First-principles data

compound, case, functional, remark, "ΔEB(O 1s, initial state) with respect to the pristine-film O average [eV]", initial-state oxygen 1s core-electron binding energy minus that of the same atom without the defect [eV]
low-density a-InGaZnO₄ model with ρ = 5.24 g·cm⁻³, "O atom (bonded to 1 Ga and 3 Zn; to 1 Ga and 2 Zn without the defect; 2.58 Å from the defect) at an O vacancy holding two H (charge 0; as two H on metals; the missing O was bonded to 2 In and 2 Zn; nearest metals In at 1.9 Å, In at 2.2 Å, Zn at 2.3 Å, Zn at 2.3 Å and Ga at 3.4 Å)", DFT (r2SCAN), not checked against measurements; a learned potential made the glass; with the core hole its sign may differ, 0.31, 0.34